At the r2SCAN ΔSCF level, the O atom (of those within 4 Å) whose 1s level changes most at an O vacancy holding one H (charge -1; with two electrons trapped on metals) in amorphous InGaZnO4 (remark: not checked against measurements; a learned potential made the glass; without the cell's charged background, about 0.2 eV higher per unit of positive charge; some sites may ionize in a larger cell; some sites aren't minima in HSE06; some sites include a lasting rearrangement of the glass; most sites are probably less stable than at charge +1) shows an average O 1s chemical shift from the mean oxygen binding energy in the defect-free film (47 sites) of -0.44 eV, an O 1s core-level binding energy shift relative to the O average in the defect-free film (minimum over 47 sites) of -1.25 eV, a XPS binding-energy shift of O 1s from the oxygen average in the defect-free film (highest value among 47 sites) of 0.90 eV, a site-averaged oxygen 1s core-electron binding energy shift (ΔCEBE) for the 4 sites bonded to 2 gallium and 1 zinc atoms, relative to the oxygen mean in the defect-free film of -0.18 eV, a site-averaged oxygen 1s core-electron binding energy shift (ΔCEBE) for the 4 sites bonded to 1 gallium and 2 zinc atoms, relative to the oxygen mean in the defect-free film of -0.67 eV and a site-averaged oxygen 1s core-electron binding energy shift (ΔCEBE) for the 8 sites bonded to 2 indium and 1 gallium atoms, relative to the oxygen mean in the defect-free film of -0.29 eV.